According to rVV10, W3VSe4Te4 (space group Pmm2) (remark: without LO-TO splitting) has a highest zone-center phonon frequency of 292 cm-1.

According to PET-OMat-S (machine-learned potential), Al₄NAs₃ (space group Pmm2, no. 25) has a volume of 19.5 Å³/atom.

At the MACE-MPA-0 (machine-learned potential) level, LaY₂Tl₃S₃TeSe₂ (space group Cm, no. 8) shows a shear modulus (Hill average) of 14.78 GPa, a Young's modulus (Hill average) of 38.57 GPa, a highest zone-centre vibration of the computed cell of 223.4 cm⁻¹, an energy of mixing from La3Tl3S3TeSe2 and Y3Tl3S3TeSe2 in the Cm structure of 3.089 meV/atom, a Poisson's ratio (Hill average) of 0.304 and a longitudinal speed of sound in a polycrystal of 2.970 km/s.

According to MACE-MPA-0 (machine-learned potential), Au₂In (space group Fd-3m, no. 227) has a formation energy of -0.07 eV/atom.